{"compound": "dissociation of adsorbed SiH2F2 into adsorbed SiHF2 and an adsorbed H atom on Si-terminated PtSi(011) (axes b < a < c)", "method": "r2SCAN+rVV10//rev-vdW-DF2", "remark": "not checked against measurements", "energy change of the surface reaction, each species adsorbed on its own [eV]": -1.52}
{"compound": "β-Si3N4(0001) with 6.0 OH and 6.0 NH per nm², carrying the product of Mo(CO)6 → Mo(CO)5* + CO", "system": "reaction Mo(CO)5* + H2 → Mo(CO)4(H2)* + CO, surface cell area 1.50 nm²", "method": "optB88-vdW//r2SCAN+rVV10", "remark": "not checked against measurements; the slab has a lower form", "energy change of reaction from isolated reactants to adsorbed products [eV]": 0.79, "energy of the separated products relative to the separated reactants [eV]": 1.04, "product desorption energy [eV]": 0.26}
{"compound": "a-Ta2O5 (4.7 OH/nm²)", "system": "reaction Ru(EtCp)(NC4H4) → RuC11H13N(H)* (in which the surface's O-H bond parts, with what it took from the surface in brackets; Ru(EtCp)(NC4H4) = (ethylcyclopentadienyl)(pyrrolyl)ruthenium), surface cell area 1.27 nm²", "method": "HSE06-D3(BJ)//r2SCAN+rVV10", "remark": "not checked against measurements; one patch of a glass that a learned potential made; the path is probably at a poor site; the slab has a lower form", "energy change of reaction from isolated reactants to adsorbed products [eV]": -1.95}
{"compound": "pristine W(110)", "system": "reaction MoF6 → MoF5* + F* at a full inhibitor layer of trimethoxy(propyl)silane (bound by Si(nPr)(OMe)3 → SiC5H13O2* + CH2O* + ½ H2; 2.0 per nm²), less one molecule per cell,, surface cell area 1.48 nm²", "method": "rev-vdW-DF2//r2SCAN+rVV10", "remark": "not checked against measurements; other bonds change too; the reference layer relaxed to a lower form", "energy change of reaction from isolated reactants to adsorbed products [eV]": -4.22}
{"compound": "CHNH2* → NH2* + CH* on Co(0001)", "method": "rev-vdW-DF2", "remark": "not checked against measurements", "energy change of the surface reaction, each species adsorbed on its own [eV]": -0.50}
{"compound": "conversion of Nb(N(CH3)2) to Nb plus N(CH3)2 (all adsorbed) on a NbSi2(10-12) slab terminated by Si atoms", "method": "rev-vdW-DF2", "remark": "this method puts whole depositions too far uphill; the surface itself rearranges", "energy change of the surface reaction, each species adsorbed on its own [eV]": 0.18}
{"compound": "Si0.5Ge0.5(100)-(2×1), with one F on each dimer atom", "system": "etch step (*Ge)(*GeF)(*Si)SiF + F(g) → (*Ge)(*Si)SiF2 + *GeF• (F• breaking the Si-Ge dimer bond, from the Si side), at a site where one Si atom starts bonded to F at 1.59, Si at 2.36, Ge at 2.39, Ge at 2.47 Å, 1.22 nm² cell", "method": "rev-vdW-DF2//r2SCAN+rVV10", "remark": "not checked against measurements; one random arrangement of the alloy", "reaction energy from the separated reactants to the product [eV]": -4.70}
{"compound": "decomposition CH3CH2C* → CH3CHC* + H* over Ni-terminated δ-Ni2Si(100), indexed with b < a < c", "method": "RPBE//rev-vdW-DF2", "remark": "not checked against measurements", "energy change of the surface reaction, each species adsorbed on its own [eV]": -0.07}
{"compound": "reaction hfac* + HI* → Hhfac* + I* on Ru(0001)", "system": "Hhfac: hexafluoroacetylacetone (enol), hfac: hexafluoroacetylacetonate", "method": "r2SCAN+rVV10//rev-vdW-DF2", "remark": "not checked against measurements", "energy change of the surface reaction, each species adsorbed on its own [eV]": -2.09}
{"compound": "CH2CHCCH2 + O → CH2CCHCH + OH reaction with all species adsorbed on Rh(111)", "method": "rev-vdW-DF2", "remark": "not checked against measurements", "energy change of the surface reaction, each species adsorbed on its own [eV]": 0.20}
{"compound": "amorphous Al2O3", "system": "reaction Al-O + HBr → Al-Br + H-O of one molecule with one Al-O bond, lowest found in a search over such bonds", "method": "PBE0-D3(BJ) on r2SCAN+rVV10 geometries", "remark": "the same calculation in r2SCAN+rVV10 missed its lab check on reaction energies; a learned potential made the glass; the search is unsure in glasses with a metal; the attacked bond doesn't fully break", "reaction energy ΔE referenced to the isolated molecule and the bare glass, negative if favorable [eV]": -0.59}
{"compound": "amorphous HfO2 with 6.7 OH per nm²", "system": "reaction O-H* + HfCp(NMe2)3 → O-Hf(C5H5)(NMe2)2* + HNMe2 (HfCp(NMe2)3 = (cyclopentadienyl)tris(dimethylamido)hafnium), 1.19 nm² cell", "method": "rev-vdW-DF2//r2SCAN+rVV10", "remark": "not checked against measurements; one patch of a glass that a learned potential made", "energy change of reaction from isolated reactants to adsorbed products [eV]": -2.03, "energy of the separated products relative to the separated reactants [eV]": -1.40, "E(separated products) − E(separated reactants), with the surface annealed [eV]": -1.62, "product desorption energy [eV]": 0.63}
{"compound": "H-terminated Si(110) (one H per surface Si atom)", "system": "etch step (*Si)SiF3 + H2O(g) → *SiH + SiF3(OH)(g) (H2O breaking the last Si-Si back bond; once the site has reacted with 2 HF), cell area 1.25 nm²", "method": "rev-vdW-DF2//r2SCAN+rVV10", "remark": "not checked against measurements; may include the relief of strain in an etched pit", "energy of the separated products relative to the separated reactants [eV]": -2.12, "energy change on forming the adsorbed products from the separated reactants [eV]": -2.43, "desorption energy of the gas-phase product [eV]": 0.31}
{"compound": "dried amorphous SiO2, with strained, exposed Si and 1.4 free OH per nm²", "system": "reaction O-H* + Ru(tmm)(CO)3 → O-Ru(CO)3(tmm·H)* (Ru(tmm)(CO)3 = tricarbonyl(trimethylenemethane)ruthenium) at a full inhibitor layer of aniline (bound by aniline → C6H6N* + H*; 1.4 per nm²), 1.45 nm² cell", "method": "optB88-vdW//r2SCAN+rVV10", "remark": "not checked against measurements; one patch of a glass that a learned potential made; the slab has a lower form", "energy change of reaction from isolated reactants to adsorbed products [eV]": -0.78}
{"compound": "the reaction SiH2Cl2* → SiHCl2* + H* on Mo(321)", "method": "RPBE//rev-vdW-DF2", "remark": "not checked against measurements", "energy change of the surface reaction, each species adsorbed on its own [eV]": -2.62}
{"compound": "Mo(OH)Cl4(a) → MoCl4(a) + OH(a) at the Si-terminated Mo3Si(110) surface", "method": "r2SCAN+rVV10//rev-vdW-DF2", "remark": "this method puts whole depositions too far uphill", "energy change of the surface reaction, each species adsorbed on its own [eV]": 0.08}
{"compound": "hydrogen transfer from adsorbed CH2N to the N-terminated ε-TaN(10-11) surface to form adsorbed HCN", "method": "RPBE//rev-vdW-DF2", "remark": "not checked against measurements", "energy change of the surface reaction, each species adsorbed on its own [eV]": -0.68}
{"compound": "Al(CH3CH(CH2)CH3)2* → Al(CH3CH(CH2)CH3)* + CH3CH(CH2)CH3* on the Al/Ni-terminated NiAl(110) surface", "method": "r2SCAN+rVV10//rev-vdW-DF2", "remark": "this method puts whole depositions too far uphill", "energy change of the surface reaction, each species adsorbed on its own [eV]": 0.24}
{"compound": "loss of one H atom from adsorbed CHCH(CH)O to the Ir(211) surface, leaving CHCH(C)O* and H*", "method": "RPBE//rev-vdW-DF2", "remark": "not checked against measurements", "energy change of the surface reaction, each species adsorbed on its own [eV]": -0.12}
{"compound": "SiH2I2* dissociation to SiHI2* + H* on the CoSi2(110) surface exposing both Co and Si", "method": "r2SCAN+rVV10//rev-vdW-DF2", "remark": "not checked against measurements", "energy change of the surface reaction, each species adsorbed on its own [eV]": -1.12}
{"compound": "the reaction RhH(PF3)2* + H* → Rh(PF3)2* + H2* on Al/Rh-terminated RhAl(110)", "method": "rev-vdW-DF2", "remark": "this method puts whole depositions too far uphill", "energy change of the surface reaction, each species adsorbed on its own [eV]": 0.23}
{"compound": "Br-covered Ta(110) (3.3 Br atoms per nm² on the terrace)", "system": "etch step *TaBr3 + *Br → TaBr4(g) (the Ta is an adatom, and takes Br from the terrace), 1.23 nm² supercell", "method": "RPBE//r2SCAN+rVV10", "remark": "not checked against measurements", "ΔEr to the lowest-energy adsorbed product found [eV]": 0.06}
{"compound": "otherwise H-covered Si0.75Ge0.25(001)-2×1, strained to the lattice of Si (−1.0%)", "system": "reaction Ge2H6(g) → GeH3* + GeH3* (dissociative adsorption; GeH3 goes to the Ge atom and GeH3 to the Si atom) at the two atoms of one dimer (bare Si and bare Ge), 2.36 nm² cell", "method": "r2SCAN+rVV10", "remark": "not checked against measurements; one random arrangement of the alloy; other bonds change too; the product isn't quite the equation's", "reaction energy relative to the separated reactants [eV]": -1.05}
{"compound": "reaction Ti(N(CH3)2)2(NH2)Cl* → Ti(N(CH3)2)2(NH2)* + Cl* on N/Ti-terminated TiN(100)", "method": "rev-vdW-DF2", "remark": "this method puts whole depositions too far uphill", "energy change of the surface reaction, each species adsorbed on its own [eV]": 1.11}